An In atom (bonded to 5 O; 3.83 Å from the defect) at an O vacancy holding one H (charge -1; as H on metal; the missing O was bonded to 3 In and 1 Zn; nearest metals In at 1.6 Å, In at 2.0 Å, Zn at 2.1 Å, In at 2.7 Å and In at 3.4 Å) in a-In–Ga–Zn–O with cation ratio In:Ga:Zn = 5:1:3 was studied in LAK on r²SCAN geometries (remark: such values missed their lab check, which had only other elements; a learned potential made the glass; it may ionize in a larger cell; metals trap two of the electrons, and in HSE06 such forms are almost never as stable as charge +1), where its quadrupole coupling constant C_Q of ¹¹⁵In equals -226 MHz.
Within rev-vdW-DF2, OH adsorbed on Ru/Si-terminated CsCl-type RuSi(110) precovered with 14.4 Si per nm² (0.97 nm² cell) (remark: the surface itself rearranges; an adsorbed state may be short-lived) is found to have a sum of net atomic Bader charges over the adsorbate of -0.81 e, a work-function difference between the surface with and without the adsorbate of -0.04 eV and a highest adsorbate normal-mode frequency (harmonic approximation) of 3696 cm-1.
Within r2SCAN, an O atom (bonded to 3 Ga; 3.39 Å from the defect) at interstitial H (charge +1; as a hydroxyl; nearest metals Ga at 2.5 Å, Ga at 2.5 Å, Ga at 2.7 Å, Ga at 2.9 Å and Ga at 3.1 Å) in am-Ga2O3 (remark: not checked against measurements; a learned potential made the glass; without the cell's charged background, about 0.2 eV higher per unit of positive charge; with the core hole its sign may differ) is found to have an initial-state ΔBE(O 1s) vs. the O mean in the defect-free film of -0.11 eV and an initial-state O 1s core-level binding energy shift relative to the same atom in the defect-free structure of 0.17 eV.
An isolated [010] wire in vacuum, 1.05 nm in diameter, of IrSi (Pnma, No. 62) (20 atoms per repeat, as Ir10Si10) was studied in RPBE on rescaled r²SCAN geometries (remark: not checked against measurements), where its formation energy per atom relative to the parent bulk crystal at 0 K equals 0.740 eV per atom and its surface excess energy based on nominal area at 0 K equals 2.16 J m⁻².
Within HSE06, H_i close to the Si(001)–Si2N2O boundary (1.0 Å into the Si from interface 1, bonded to 1 Si at charge +1, bonded to 1 Si at charge -1) (remark: one site in one model; its depth differs with its charge) is found to have a net spin magnetic moment in charge state -1 of 0.00 Bohr magnetons, a distance from the H atom to its nearest bonded neighbor, Si, in the -1 charge state of 1.601 Å and an intrinsic atomic orbital (IAO) partial charge of H in charge state -1 of -0.21 e.
Within TASK on r²SCAN geometries, cubic diamond (Fd-3m) with 1.56% substitution of C by Sn (dopant density 2.8×10²¹ cm⁻³) (periodic array of neutral dopants, at the undoped r2SCAN lattice, no spin-orbit coupling) (remark: not checked against measurements) is found to have a ΔE of the lowest split CBM level (doped minus undoped) of -0.084 eV, a spectral weight of the lowest level of the split conduction band edge of 48 %, a change in energy on doping of the second-lowest level arising from the conduction band edge splitting of 0.051 eV and a spectral weight of the second-lowest level of the split conduction band edge of 43 %.
Within DD-PBE0 on HSE06 geometries, Mg on Si's site next to vanadium (V, which isn't a vacancy) on Si's site in 4H-SiC (P63mc) (4H polytype, charge 0, spin 1/2, on the hexagonal site of Si and the quasi-cubic site of Si, about C1 symmetry) is found to have a total net spin on carbon atoms of 0.92 electrons, a total net spin on magnesium atoms of 0.05 electrons, a total net spin on silicon atoms of 0.03 electrons and a total net spin on vanadium atoms of 0.00 electrons.
Within r2SCAN, an O atom (of a hydroxyl; neighbours Ga at 2.00 Å (which has 5 O), In at 2.19 Å (5 O), In at 2.40 Å (6 O); H at 0.986 Å; 0.99 Å from the defect) at interstitial H (charge +1; as a hydroxyl; nearest metals Ga at 2.5 Å, In at 2.6 Å, Ga at 2.6 Å, In at 2.7 Å and In at 2.9 Å) in amorphous In-Ga oxide (In:Ga = 1:2) (remark: not checked against measurements; a learned potential made the glass; without the cell's charged background, about 0.2 eV higher per unit of positive charge; with the core hole its sign may differ) is found to have an initial-state ΔBE(O 1s) vs. the O mean in the defect-free film of 1.17 eV and an initial-state O 1s core-level binding energy shift relative to the same atom in the defect-free structure of 1.59 eV.
a heterobilayer of ZrSSe atop PtSe2 obtained from AbC CaB stacking by shifting the upper layer 1/6 of the cell's long diagonal, S-Zr-Se from the bottom (sites lettered from the bottom, anions in capitals, strained to a common lattice, AbC AbC is at 1/3) was studied in r²SCAN+rVV10 (remark: not checked against measurements), where its stacking energy relative to AbC AbC equals 56.72 meV per unit cell, its vdW gap d_vdW (atomic plane to atomic plane) equals 3.397 Å and its dipole potential step (upper vacuum relative to lower vacuum) equals -129.8 mV.
Within r²SCAN ΔSCF on r²SCAN+rVV10 geometries, a surface O atom (bonded to H and 2 Al, and to Al of the adsorbate; donating 2 H bonds to O; 0.1 Å above the adsorbate-free surface's top heavy atom) beside intact adsorbed Al(OiPr)3 on hydroxylated α-Al2O3(0001) surface with 15.3 bridging OH groups per nm² (coverage 0.73 per nm²) (remark: its lab check passed, but had no case like this) is found to have an O 1s core-level binding energy (CLBE, from the surface's pre-adsorption vacuum level, aligned to one measured peak) of 536.76 eV, an O 1s binding energy shift relative to the substrate peak of 2.52 eV, an initial-state contribution to the substrate-referenced oxygen 1s binding-energy shift of 1.96 eV and a core-hole screening contribution to the O 1s BE shift relative to the substrate signal of 0.56 eV.
Within r²SCAN ΔSCF on r²SCAN+rVV10 geometries, a surface Zn atom (bonded to 3 O, and to O of the adsorbate; 1.5 Å below the adsorbate-free surface's top heavy atom) beside the adsorbed product of the step O-ZnMe* + H2O → O-Zn(OH)* + CH4 (earlier: ZnMe2 binds at O-H and loses Me as CH4) on hydroxylated wurtzite ZnO(0001), with 5.6 bridging OH per nm² (coverage 0.92 per nm²) (remark: its lab check passed, but had no case like this; the slab has an unscreened polarization field; the product may have lower forms) is found to have a core-hole screening contribution to the Zn 2p3/2 BE shift relative to the substrate signal of 0.08 eV.
Within all-electron r²SCAN ΔSCF on r²SCAN+rVV10 geometries, an F atom (bonded to Zr; one of 4 alike) of gaseous zirconium tetrafluoride (ZrF4) (isolated molecule) (remark: its lab check passed, but lacked some of these elements) is found to have a F 1s XPS chemical shift referenced to the F atom bonded to H in the free HF molecule of -1.86 eV.
Within harmonic transition-state theory on rev-vdW-DF2, the reaction Rh(hfac)(CO)2* → Rh(CF3C(O)CC(CF3)O)(CO)2* + H* on Rh(211) precovered with 5.6 Al per nm² (1.78 nm² cell, hfac: hexafluoroacetylacetonate) (remark: this method missed its lab check on clean surfaces' barriers; the barrier may be too low, as DFT didn't follow the whole path; may be too fast, as any rise to the separated fragments isn't counted) is found to have a log10 of the fraction of gas-phase collisions with the surface that lead to reaction at 300 °C of 0.0.
S on N's site next to a vacancy of N in wurtzite AlN (P63mc) (charge -1, spin 1/2, about C1 symmetry, nucleus: S with 4 Al at 2.21 to 2.33 Å, part of the defect, 3.46 Å from the atom with the most spin) was studied in PBEsol on HSE06 geometries, where its spin-up minus spin-down electron count in the atom's Voronoi cell equals 0.012 electrons.
Nitrogen on the oxygen site next to nitrogen on the oxygen site in MgO (Fm-3m, No. 225) (in its lowest form at each charge) was studied in r2SCAN (remark: the supercell may bias an open shell's anisotropy; not checked against measurements), where its min. slope of formation energy vs. (001) biaxial tensile strain across orientational variants of the defect, q = -1, EF = VBM equals -109 meV/%, its biaxial strain coefficient of the defect formation energy ((001) plane, tensile positive), highest value over all orientations, charge state -1, Fermi energy at the valence-band edge equals -83 meV/%, its strain derivative of the defect formation energy for uniaxial stress along [110] (tensile strain positive), charge state -1, EF at the VBM, minimum over defect orientations equals -84 meV/% and its maximum strain derivative of the defect formation energy over orientations, uniaxial tension along [110], charge state -1, Fermi level at the VBM equals 5 meV/%.
Within harmonic transition-state theory on r²SCAN+rVV10//rev-vdW-DF2, hfac* + CH3OH* → Hhfac* + CH3O* on Ir(100) (Hhfac: hexafluoroacetylacetone (enol), hfac: hexafluoroacetylacetonate) (remark: the same calculation in rev-vdW-DF2 missed its lab check on barriers) is found to have a log10(kf/s⁻¹) at 200 °C, per site at unit coverages of 8.7, a log10(kf/s⁻¹) at 300 °C, per site at unit coverages of 9.1, a log10(kf/s⁻¹) at 400 °C, per site at unit coverages of 9.5 and a lg(k_rev/s⁻¹) at 300 °C, site-normalised, unit coverages of 6.8.
The etch reaction MgCl2(s) + 2 CH3SH(g) → Mg(SCH3)2(g) + 2 HCl(g) of bulk solid MgCl2 (R-3m) was studied in r²SCAN+rVV10, where its overall reaction energy per atom removed equals 4.54 eV.
Within r2SCAN, an O atom (bonded to 3 In and 1 Zn; 2.62 Å from the defect) at an O vacancy holding one H (charge -1; as H on metal; the missing O was bonded to 2 In and 1 Ga; nearest metals In at 1.8 Å, In at 1.8 Å, Ga at 2.1 Å, In at 3.1 Å and Ga at 3.2 Å) in amorphous In-Ga-Zn oxide (In:Ga:Zn = 4:2:3) (remark: not checked against measurements; a learned potential made the glass; it may ionize in a larger cell; metals trap two of the electrons, and in HSE06 such forms are almost never as stable as charge +1; without the cell's charged background, about 0.2 eV higher per unit of positive charge; with the core hole its sign may differ) is found to have an initial-state ΔBE(O 1s) vs. the O mean in the defect-free film of 0.12 eV and an initial-state O 1s core-level binding energy shift relative to the same atom in the defect-free structure of -0.12 eV.
Within rev-vdW-DF2, the reaction NiCl2* → NiCl* + Cl* on Al/Ni-terminated NiAl(110) precovered with 22.4 Ni per nm² (0.94 nm² cell) (remark: this method missed its lab check on clean surfaces' barriers; the surface itself rearranges; the layer rearranges into a higher form than its reference, and a lower one may exist; an adsorbed state may be short-lived; the layer rearranges into a lower form than its reference; the saddle has no imaginary mode on a rigid slab; the program warned about an electronic state; the saddle is mainly another motion than the bond's breaking) is found to have a reverse activation barrier from the separately adsorbed products of 0.34 eV.
Within r²SCAN+rVV10, a Hf atom (bonded to 3 N and 5 C) of intact adsorbed HfCp(NMe2)3 on bare GaAs(110) (coverage 0.74 per nm²) is found to have a distance from Hf to its nearest bonded N neighbour of 2.02 Å, a maximum Hf–N bond length of 2.30 Å, a distance from Hf to its nearest bonded C neighbour of 2.49 Å, a maximum Hf–C bond length of 2.55 Å and a z − z(top heavy atom of the adsorbate-free surface) of 3.1 Å.
An N atom (in C6H18N3Sn; bonded to 2 C and Sn; one of 3 alike) of reacted Sn(NMe2)4 (split into C6H18FN3Sn (with F from the slab, with no bond to the surface) and C2H6N (on Si)) on Si(100)-(2×1), with one F on each dimer atom (coverage 0.85 per nm²) was studied in HSE06 ΔSCF on r²SCAN+rVV10 geometries (remark: not checked against measurements; other products may be lower), where its shift in N 1s binding energy from that of N bonded to 2 C and Sn in tetrakis(dimethylamido)tin(IV) vapour equals 0.65 eV.
Within PBEsol on HSE06 geometries, Mg on Zr's site next to N on O's site in monoclinic ZrO2 (P21/c) (charge 0, spin 1/2, on the O site with 3 Zr at a mean 2.09 Å, about C1 symmetry, nucleus: Mg with 6 O at 2.01 to 2.30 Å and 1 N at 2.39 Å, part of the defect, 2.39 Å from the atom with the most spin) is found to have a magnesium-25 quadrupole coupling constant eQV_zz/h of 4.95 MHz and a spin-up minus spin-down electron count in the atom's Voronoi cell of 0.015 electrons.
Within r2SCAN, Lu on Hf's site next to S on O's site in monoclinic HfO2 (P21/c) (charge +3, at a 3-fold site of O, C1 symmetry, local vibrational mode: the 2nd highest of 2, mainly a stretch of O-S) (remark: its lab check passed, but had no case like this; may lie within the host's longitudinal optical band) is found to have a harmonic isotope shift for ³²S → ³⁴S at the S atom of the defect of -7.0 cm-1.
Within ωB97M-V//ωB97X-D3(BJ), gas-phase ligand exchange between RuO(CH3)2F2 and Al(CH3)3 to form RuO(CH3)3F and Al(CH3)2F (remark: not checked against measurements) is found to have a molar reaction enthalpy ΔrH at T = 298 K of -165.2 kJ mol⁻¹, a molar Gibbs energy change on reaction at 100 °C and a pressure of 1 bar of -167.8 kJ mol⁻¹, a molar Gibbs energy change on reaction at 200 °C and a pressure of 1 bar of -168.6 kJ mol⁻¹, a molar Gibbs energy change on reaction at 300 °C and a pressure of 1 bar of -169.2 kJ mol⁻¹ and a molar Gibbs energy change on reaction at 400 °C and a pressure of 1 bar of -169.9 kJ mol⁻¹.
an MFM capacitor at V = 0 (film: Pca21 Hf0.5Zr0.5O2 (001), both electrodes: W (110)) (8 cation planes thick, ordered alloy, bcc W strained to fit the film, abrupt single-domain model, polarization counted from cubic fluorite, with Mo in place of all the outermost cations and 1 O added for each outermost cation at its top interface, polarized away from the top interface, planes counted from the interface that the polarization points away from) was studied in r²SCAN+rVV10 (remark: not checked against measurements), where its out-of-plane polar cation–anion displacement in cation layer 1 equals 0.11 Å, its out-of-plane polar cation–anion displacement in cation layer 2 equals 0.27 Å, its out-of-plane polar cation–anion displacement in cation layer 3 equals 0.27 Å, its out-of-plane polar cation–anion displacement in cation layer 4 equals 0.28 Å, its out-of-plane polar cation–anion displacement in cation layer 5 equals 0.29 Å and its out-of-plane polar cation–anion displacement in cation layer 6 equals 0.29 Å.
Iridium on the aluminum site in zinc-blende AlSb was studied in r²SCAN+rVV10, where its shortest Ir–Sb bond length, q = +2 equals 2.57 Å, its displacement of Ir from the lattice site in charge state +2 equals 0.09 Å, its shortest Ir–Sb bond length, q = +1 equals 2.57 Å, its displacement of Ir from the lattice site in charge state +1 equals 0.03 Å, its shortest Ir–Sb bond length, q = 0 equals 2.56 Å and its displacement of Ir from the lattice site in charge state 0 equals 0.22 Å.
Within LAK on r²SCAN geometries, an In atom (bonded to 5 O at 2.03 to 2.17 Å) in amorphous In-Ga oxide (In:Ga = 2:1) (defect-free, quenched sample 7) (remark: such values missed their lab check, which had only other elements; a learned potential made the glass) is found to have a quadrupole coupling constant C_Q of ¹¹⁵In of -225 MHz.
A Cl atom (in Cl4Ta; bonded to Ta, and to Cu of the surface; one of 3 alike) of the adsorbed product of the step TaCl5 → TaCl4* + Cl* on adsorbate-free Cu(111) (coverage 1.14 per nm²) was studied in r²SCAN+rVV10 (remark: the product may have lower forms), where its r(Cl-Ta) equals 2.39 Å, its d(Cl–Cu_surf) equals 2.47 Å and its z − z(top heavy atom of the adsorbate-free surface) equals 2.5 Å.
an O vacancy with added F near the interface of HfO2/SiO2 on Si(001) (model 2) (0.0 Å into the Si from interface 1, the upper (001) face of Si against SiO2) was studied in HSE06 (remark: one site in one model), where its net spin magnetic moment in charge state +1 equals 0.00 Bohr magnetons, its distance from the F atom to its nearest bonded neighbor, Si, in the +1 charge state equals 1.792 Å and its intrinsic atomic orbital (IAO) partial charge of F in charge state +1 equals -0.46 e.
Within PBEsol, the band of the antisymmetric N-C stretch of CH3 bonded to N (mixed with the rock of CH3 bonded to N; the 2nd highest in wavenumber of 3 such; one mode per cell) at the reacting site after the step Ti(NMe2)4 → Ti(NMe2)3* + NMe2* on adsorbate-free Ru(0001) (1.0 nm² cell) (remark: the product may have lower forms) is found to have an average bond length for the stretching mode of 1.457 Å.
a regular Si-Si bond with added N near the interface of SiO2 on Si0.5Ge0.5(001) strained to Si (1.6 Å into the Si0.5Ge0.5 from interface 1) was studied in HSE06 (remark: one site in one model; a metastable level; its rebonding leaves an atom further out short of a bond; this method missed its lab check), where its thermodynamic charge transition level ε(0/-1) referenced to the Si0.5Ge0.5 valence band maximum equals 0.21 eV.
Within PBEsol (partly with r²SCAN force constants) + T-matrix, sodium on the boron site in zinc-blende BN (charge +1, 3 unpaired electrons) (remark: not checked against measurements; the defect's scattering is probably a little low; a charged defect's resonance can depend on the cell's size; leaves out scattering by the defect's spin or reorientation; from a small supercell, whose images affect the defect strongly) is found to have a lowest resonant phonon-scattering frequency, sharp or broad, from the scattering phase shifts of 4.9 THz.